Calculated properties

Task: estimate the RPBE//r2SCAN+rVV10 result for the reaction Cl(g) → Cl(surface) on Cu(111) slab, initially bare, with Cl surface coverage of 18.2 atoms per square nanometre (0.66 nm² cell) (remark: r2SCAN+rVV10 missed its lab check; a rebuilt layer, which a real surface needn't reach; r2SCAN+rVV10's magnetism here may be an artefact).
Answer: mean reaction energy (from zero up to this coverage) -2.21 eV

Q: What does rev-vdW-DF2 give for COOH on CO/Rh(111) at a precoverage of 9.9 CO/nm² (1.01 nm² cell)?
A: The shortest bond from adsorbate O to surface Rh is 2.08 Å, the shortest bond from adsorbate C to surface Rh is 2.17 Å, the longest O-C bond length within the adsorbate is 1.33 Å and the O-H bond length within the adsorbate is 0.98 Å.

Q: What does DD-PBE0 on HSE06 geometries give for a vacancy of Ge next to a vacancy of Ge in diamond-cubic Ge [Fd-3m] (at the measured lattice, charge -1, spin 1/2, about Cs symmetry, nucleus: Ge with 3 Ge at 2.48 to 2.50 Å, with the most spin, mean of 2 alike) (remark: this charge is never the stable one; may be spin-contaminated; the isotropic part lacks core polarization)?
A: The isotropic ⁷³Ge hyperfine coupling a is -102 MHz and the axial ⁷³Ge hyperfine coupling b (A∥ = a + 2b) is -5.29 MHz.

Task: estimate the rev-vdW-DF2//r2SCAN+rVV10 result for the reaction [C6H5S]* + Mo(CO)6 → [C6H5S]Mo(CO)5* + CO at a full inhibitor layer of benzenethiol (bound by PhSH + NH2* → C6H5S* + NH3; 3.4 per nm²), less one molecule per cell, on amorphous Si3N4 with 4.3 NH2 and 4.3 NH per nm² (1.16 nm² cell) (remark: not checked against measurements; its edge-sharing tetrahedra may be unusually reactive; one patch of a glass that a learned potential made; the slab has a lower form).
Answer: reaction energy (from the separated reactants to the adsorbed products) 1.49 eV and reaction energy (from the separated reactants to the separated products) 1.50 eV

Q: What does r2SCAN + T-matrix and Boltzmann transport give for a phosphorus dopant on an indium site in rhombohedral Ga1 In1 O4 Zn1 [#160] (ordered model, charge +2, no free-carrier scattering, 1e20 defects/cm³) (remark: this method missed its lab check on dopants that give free carriers; the defect's scattering is probably a little low; the real, disordered material conducts heat much less well)?
A: The mean phonon-defect scattering rate (0.5 THz) is 0.030 ns⁻¹, the mean phonon-defect scattering rate (1 THz) is 0.49 ns⁻¹, the mean phonon-defect scattering rate (1.5 THz) is 2.7 ns⁻¹, the mean phonon-defect scattering rate (2 THz) is 9.2 ns⁻¹, the mean phonon-defect scattering rate (3 THz) is 83 ns⁻¹ and the mean phonon-defect scattering rate (4 THz) is 99 ns⁻¹.

Task: estimate the optB88-vdW//rev-vdW-DF2 result for Ti(CH3CH(CH3)O)(CH3C(CH3)O) adsorbed on Si-terminated C49-TiSi2(021) (axes a < c < b) (remark: the same calculation in rev-vdW-DF2 missed its lab check; the surface itself rearranges).
Answer: formation energy (against Ti(s), CH4(g), H2O(g) and H2(g)) 0.07 eV

Task: estimate the a collision-limit estimate on ωB97M(2)//PBE0-D3(BJ) result for the gas-phase reaction YCl3(NH3) → YCl3 + NH3 (remark: not checked against measurements).
Answer: log10 of an upper bound on the high-pressure rate constant in s⁻¹ (200 °C) 1.0, log10 of an upper bound on the high-pressure rate constant in s⁻¹ (300 °C) 3.8 and log10 of an upper bound on the high-pressure rate constant in s⁻¹ (400 °C) 5.8

Task: estimate the r2SCAN-D4/SMD//B3LYP-D4 result for Al–O bond rupture by aqueous HF attack on aluminum silicate modeled as the [Al(OH)3–OSi(OH)3]⁻ cluster (3 further explicit waters, etchant at 1 mol/L, a path on which the metal first binds the new group) (remark: this method missed its lab check; the metal has fewer neighbors than in many solids, so may react far more easily than its film; the metal may hold too few waters; ωB97M-V's barriers on metals are below measured ones; forms with a further bridge, which can be much lower, were left out).
Answer: Gibbs energy barrier at 25 °C (largest rise from the reactants or any minimum reached first) 54.8 kJ/mol and log10 of the Eyring rate per bond in s⁻¹ (25 °C, 1 mol/L of etchant) 3.2

Q: What does ωB97M-V//ωB97X-D3(BJ) give for the gas-phase dissociation Nb(OEt)4 → Nb(OEt)3 + OEt (remark: not checked against measurements; a structure keeps a stray imaginary mode)?
A: The bond dissociation energy at 0 K is 3.74 eV.

Task: estimate the scalar-relativistic r2SCAN result for an isolated pair of neutral Co and Tc atoms (lowest electronic state found, positive if the Tc end is positive).
Answer: dipole moment (0.25 Å apart) -0.89 D, dipole moment (0.3 Å apart) -0.85 D, dipole moment (0.35 Å apart) 0.66 D, dipole moment (0.4 Å apart) 0.76 D, dipole moment (0.45 Å apart) 2.46 D and dipole moment (0.5 Å apart) 1.79 D

Q: What does r2SCAN on HSE06 geometries give for a substitutional molybdenum impurity in diamond cubic Si [#227] (charge -1, spin 1/2, about D2d symmetry, nucleus: Si with 4 Si at 2.35 to 2.36 Å, 7.71 Å from the atom with the most spin, mean of 4 alike) (remark: the isotropic part lacks core polarization)?
A: The isotropic ²⁹Si hyperfine coupling a is -2.18 MHz and the axial ²⁹Si hyperfine coupling b (A∥ = a + 2b) is -0.16 MHz.

Task: estimate the r2SCAN ΔSCF result for an O atom (neighbours Ga at 1.88 Å (which has 4 O), Zn at 2.03 Å (4 O), Zn at 2.04 Å (4 O), Zn at 2.08 Å (3 O); 2.91 Å from the defect) at interstitial H (charge -1; as H on metal; nearest metals Zn at 1.7 Å, Zn at 1.7 Å, Zn at 2.9 Å, Ga at 3.0 Å and Zn at 3.3 Å) in In-Ga-Zn oxide (amorphous, 1:3:6 metal atomic ratio) (remark: not checked against measurements; a learned potential made the glass; usually not the lowest form at this charge; includes a lasting rearrangement of the glass; without the cell's charged background, about 0.2 eV higher per unit of positive charge).
Answer: core-level O 1s binding-energy shift (relative to its element's mean in the defect-free film) 0.74 eV

Task: estimate the rev-vdW-DF2 result for MoO(OH)N* → MoON* + OH* on the Mo/N-terminated β-Mo2N(001) surface (remark: this method missed its lab check).
Answer: activation barrier from the adsorbed reactant 1.09 eV

Task: estimate the PBEsol + Boltzmann transport with a constant relaxation time result for Mn5Si3-type Y5Si3 (r2SCAN structure) (remark: the same calculation in r2SCAN missed its lab check on Hall coefficients for a constant mean free path).
Answer: ordinary weak-field Hall coefficient at 295 K (negative if electron-like) (field along a) -22.9 ×10⁻¹⁰ m³/C, ordinary weak-field Hall coefficient at 295 K (negative if electron-like) (field along c) -35.9 ×10⁻¹⁰ m³/C and ordinary weak-field Hall coefficient at 295 K (negative if electron-like) (averaged over directions) -27.2 ×10⁻¹⁰ m³/C

Task: estimate the ωB97M-V//ωB97X-D3(BJ) result for HfCl2Br⁻(g) → HfClBr⁻(g) + Cl(g) (remark: not checked against measurements).
Answer: dissociation energy at 0 K 5.10 eV

Task: estimate the r2SCAN+rVV10 result for the etch step (*O)2SiF2 + Cl2(g) → (*O)SiClF2 + *OCl (Cl2 breaking the Si-O back bond) on hydroxylated α-quartz SiO2(0001) (9.7 geminal silanols/nm²) (1.44 nm² cell) (remark: not checked against measurements).
Answer: adsorption energy before reaction (negative if bound) -0.37 eV

Q: What does scalar-relativistic LDA give for an isolated pair of neutral O and K atoms (lowest electronic state found, relative to the separate atoms) (remark: not checked against measurements)?
A: The interaction energy (0.8 Å apart) is 71.61 eV, the interaction energy (0.9 Å apart) is 39.99 eV, the interaction energy (1 Å apart) is 22.50 eV, the interaction energy (1.1 Å apart) is 12.72 eV, the interaction energy (1.2 Å apart) is 7.070 eV and the interaction energy (1.3 Å apart) is 3.567 eV.

Task: estimate the RPBE ΔSCF on r2SCAN+rVV10 geometries result for a C atom (in C6H16N, which has no bond to the surface; bonded to 3 H and C; one of 3 alike) of reacted NEt3 (turned into C6H16N (with H from the slab, with no bond to the surface)) on TiN(111) with a complete O monolayer at the would-be N positions and 1/3 ML of H bound to O (coverage 1.08 per nm²) (remark: not checked against measurements; an idealized termination; other products may be lower; the hole is probably overscreened in this small cell; a charge-transfer final state, so the main line may lie higher).
Answer: core-level C 1s binding-energy shift (relative to C bonded to 3 H and C in gaseous NEt3, after adding the adsorbate-free surface's work function) -0.63 eV

Q: What does TASK give for the amorphous Al2O3/bixbyite In2O3(001) interface with one nearby In atom replaced by Al (6.6 Å into the bixbyite In2O3 from interface 1) (remark: one site in one model; the same calculation in HSE06 missed its lab check)?
A: The transition level above valence band of bixbyite In2O3 (+2/0) is 0.04 eV.

Task: estimate the transition-state theory on RPBE with r2SCAN+rVV10's prefactor result for the Cu monomer on a monolayer of Ag strained pseudomorphically to Ru(0001) (remark: not checked against measurements; the added element's arrangement is assumed; only a scale, as the barrier is under 3 kT).
Answer: rate per path of hopping in the easiest direction (25 °C) 5.9e+11 s⁻¹, rate per path of hopping in the easiest direction (100 °C) 7.5e+11 s⁻¹, rate per path of hopping in the easiest direction (250 °C) 9.7e+11 s⁻¹ and rate per path of hopping in the easiest direction (400 °C) 1.1e+12 s⁻¹

Q: What does HSE06 (partly with r2SCAN force constants) + T-matrix and Boltzmann transport give for a gold dopant on a gallium site in cubic GaAs (charge -2, no free-carrier scattering) (remark: the same calculation in r2SCAN missed its lab check on dopants that give free carriers; the defect's scattering is probably a little low; from a small supercell, whose images affect the defect strongly)?
A: The threshold defect concentration (lowering the lattice thermal conductivity at 300 K by 10%) is 3.5e+18 cm⁻³ and the threshold defect concentration (lowering the lattice thermal conductivity at 300 K by 50%) is 9.5e+19 cm⁻³.

Q: What does PBEsol on HSE06 geometries give for a complex of a silicon dopant on a gallium site and a gallium vacancy in wurtzite GaN [#186] (charge 0, spin 1, about C1 symmetry) (remark: the ground state is unsure)?
A: The net spin on all the Ga atoms is 0.01 electrons, the net spin on all the N atoms is 1.99 electrons and the net spin on all the Si atoms is 0.00 electrons.

Task: estimate the r2SCAN-D4//PBE0-D3(BJ) result for the gas-phase reaction SiH3(NHMe) → SiH2 + MeNH2 (remark: not checked against measurements; the saddle lies below the separated products).
Answer: activation enthalpy at 298 K (one step) 268.5 kJ/mol

Q: What does r2SCAN-D4//PBE0-D3(BJ) give for the gas-phase reaction [LaI3]2 → 2 LaI3 (remark: not checked against measurements)?
A: The dissociation enthalpy at 298 K is 182.0 kJ/mol.

Q: What does PBE0-D3(BJ)//ωB97X-D3(BJ) give for the gas-phase ion-pair formation e⁻ + MoH2F2 → MoH2F⁺ (rearranged) + F⁻ + e⁻ (remark: not checked against measurements; a ground state's spin is unsure)?
A: The thermochemical threshold energy at 0 K is 10.22 eV.

Task: estimate the r2SCAN meta-GGA result for an O atom (bonded to 3 In; 3.68 Å from the defect) at interstitial H (charge +1; as a hydroxyl; nearest metals Ga at 2.5 Å, In at 2.6 Å, In at 2.6 Å, Zn at 2.8 Å and In at 2.9 Å) in In-Ga-Zn oxide (amorphous, 2:1:1 metal atomic ratio) (remark: not checked against measurements; a learned potential made the glass; without the cell's charged background, about 0.2 eV higher per unit of positive charge; with the core hole its sign may differ).
Answer: initial-state O 1s binding-energy shift (relative to its element's mean in the defect-free film) -0.34 eV and initial-state O 1s binding-energy shift (relative to the same atom without the defect) -0.08 eV

Q: What does scalar-relativistic LDA give for a neutral K atom interacting with a neutral Te atom in vacuum (lowest electronic state found, relative to the separate atoms) (remark: not checked against measurements)?
A: The interaction energy (2 Å apart) is 2.688 eV, the interaction energy (2.2 Å apart) is 0.023 eV, the interaction energy (2.4 Å apart) is -1.357 eV and the interaction energy (2.6 Å apart) is -2.015 eV.

Task: estimate the LDA on r2SCAN+rVV10 geometries result for a substrate-free ZrO2 film with a thickness of 8 cation layers, cut parallel to the (001) plane of the polar Pca21 crystal (polar axis c, with 2 H2O taken up on each face and 1 × (H⁺ taken off on the positive face and H⁺ added on the negative face) per 27 Å² cell) (remark: not checked against measurements; sensitive to the arrangement of H).
Answer: vacuum level at the polarization's positive face minus that at its negative face 0.57 eV

Q: What does scalar-relativistic LDA give for an isolated pair of neutral N and V atoms (lowest electronic state found, spin-unrestricted) (remark: unlike r2SCAN's)?
A: The net number of unpaired spins (0.45 Å apart) is 0.00 and the net number of unpaired spins (0.5 Å apart) is 0.00.

Q: What does rev-vdW-DF2//r2SCAN+rVV10 give for the reaction OH* + CF3C2H4SH → C3H4F3S* + H2O on amorphous HfO2 with 6.7 OH/nm² (1.19 nm² cell) (remark: r2SCAN+rVV10 missed its lab check on barriers; one patch of a glass that a learned potential made)?
A: The activation barrier (from the adsorbed state) is 0.16 eV and the transition-state energy (relative to the separated reactants) is -0.75 eV.

Q: What does CCSD(T)//ωB97X-D3(BJ) give for the gas-phase dissociative ionization e⁻ + SiH2(OEt) → SiH(OEt) + H⁺ + 2 e⁻ (remark: not checked against measurements)?
A: The thermochemical threshold energy at 0 K is 15.89 eV.

Q: What does HSE06 hybrid DFT give for N on O's site in amorphous In-Zn oxide (In:Zn = 1:3) (remark: a learned potential made the glass; not checked against measurements, and a related check on crystals missed; the sites that gave a value needn't be typical)?
A: The standard deviation over sites of the reaction energy of filling the O vacancy (from ½N2, charge 0 when empty and -1 when filled, Fermi level at the conduction band minimum) is 0.58 eV and the standard deviation over sites of the reaction energy of filling the O vacancy (from ½N2, charge +2 when empty and -1 when filled, Fermi level at the conduction band minimum) is 0.76 eV.